Computed values

We ran r2SCAN on AlSe (space group #225) and found that its DOS within ~0.2 eV of EF is 0.433 states/eV per atom and its average vF is 8.692 10⁵ m/s.
We ran HSE06 on Ti4BN3 (space group #221) and found that its DOS within ~0.2 eV of EF is 0.277 states/eV per atom, its GH is 200.3 GPa, its VRH Young's modulus is 485.3 GPa, its C11 is 573.4 GPa, its C12 is 134.1 GPa and its C44 is 188.3 GPa.
When L10 TaIr is calculated with HSE12, the DOS within ~0.2 eV of EF is 0.574 states/eV per atom and the average vF is 7.837 10⁵ m/s.
We ran r2SCAN on Hf3TaAs (space group Pm-3m) and found that its DOS within ~0.2 eV of EF is 0.531 states/eV per atom.
We ran PBEsol on CoNi2Al3 (space group #164) and found that its DOS within ~0.2 eV of EF is 0.650 states/eV per atom, its polarization-averaged intraband plasma energy is 5.620 eV, its ωp (basal plane) is 5.559 eV, its c-axis Drude plasma frequency is 5.741 eV, its direction-averaged ρλ is 7.927 10⁻¹⁶ Ω m² and its (ρλ)_ab is 8.093 10⁻¹⁶ Ω m².
When ordered In0.75Ga0.25P0.25Sb0.75 (space group #160) (P = 1 GPa) is calculated with PBEsol, the DOS within ~0.2 eV of EF is 0.044 states/eV per atom.
We ran mBEEF on NiIr7 (space group #225) and found that its DOS within ~0.2 eV of EF is 0.815 states/eV per atom, its near-EF spin polarization is -7.63 % and its largest on-site spin moment is 1.153 Bohr magnetons.
We ran r2SCAN+rVV10 on BaPd2Si (space group #166) and found that its DOS within ~0.2 eV of EF is 0.558 states/eV per atom and its average vF is 6.055 10⁵ m/s.
When Sr3Ga2As4 (space group C2/m) is calculated with PBEsol, the DOS within ~0.2 eV of EF is 0.103 states/eV per atom.
We ran r2SCAN+SOC on rock-salt InSe (space group #225) and found that its DOS within ~0.2 eV of EF is 0.487 states/eV per atom and its average vF is 8.411 10⁵ m/s.
When Cu3Au-type TiPt3 (P = 4 GPa) is calculated with HSE06, the DOS within ~0.2 eV of EF is 0.201 states/eV per atom and the average vF is 3.802 10⁵ m/s.
We ran r2SCAN on La2RuCu3 (space group #166) and found that its DOS within ~0.2 eV of EF is 0.584 states/eV per atom, its polarization-averaged intraband plasma energy is 3.600 eV, its ωp (basal plane) is 3.776 eV, its c-axis Drude plasma frequency is 3.218 eV, its direction-averaged ρλ is 14.73 10⁻¹⁶ Ω m² and its (ρλ)_ab is 13.40 10⁻¹⁶ Ω m².
When Ti2Ag2NiCuZn2 (space group P-4m2) is calculated with LDA, the DOS within ~0.2 eV of EF is 0.688 states/eV per atom.
We ran r2SCAN+rVV10 on VPtTe4 (space group #164) and found that its DOS within ~0.2 eV of EF is 0.607 states/eV per atom, its near-EF spin polarization is 61.09 % and its largest on-site spin moment is 2.069 Bohr magnetons.
We ran r2SCAN on L12 MnPt3 (space group Pm-3m) and found that its DOS within ~0.2 eV of EF is 0.705 states/eV per atom, its average vF is 4.783 10⁵ m/s, its near-EF spin polarization is 21.20 % and its largest on-site spin moment is 4.132 Bohr magnetons. Measurements on it find an ordered moment of 3.72 μB (for Mn, Mn site, incompletely ordered alloy, polarized neutron diffraction).
We ran PBEsol on MoPt (space group #123) and found that its DOS within ~0.2 eV of EF is 0.888 states/eV per atom and its average vF is 4.547 10⁵ m/s.